| crystal | space group | functional | distance to the next valence band [eV] |
|---|---|---|---|
| MgPt3O6 | Cmmm | r2SCAN | 1.20 |
| (NH4)3Ga2(PO4)3 | C2/c | r2SCAN | 0.00 |
| Sr2AcAlO5 | I4/mcm | r2SCAN | 0.00 |
| Li2PbSiSeS3 | Cm | r2SCAN | 0.18 |
| Cs2CdFe(CN)6 | Fm-3m | r2SCAN | 0.00 |
| K2NiF4-type Ba2ZrO4 | - | r2SCAN | 0.27 |
| BaAg2GeTe3S | P1 | r²SCAN+rVV10 | 0.91 |
| C10H9BrO3 | P21 | r²SCAN+rVV10 | 0.00 |
| K3PH6 | Cmc21 | r2SCAN | 0.10 |
| C9H12O8Zn | P-1 | r²SCAN+rVV10 | 0.50 |
| BiAuTe2 | R-3m | r²SCAN+rVV10 | 0.11 |
| K3HgZn2F9 | P-3m1 | r2SCAN | 0.00 |